[ωB97X-D3(BJ)] product complex of the gas-phase ligand exchange Cu(iPr-amd) + AlI3 → CuI + Al(iPr-amd)I2, singlet; iPr-amd: N,N'-diisopropylacetamidinate: Al-N distance (bond that the reaction forms) = 1.87 Å, Al-N Mayer bond order (bond that the reaction forms) = 1.64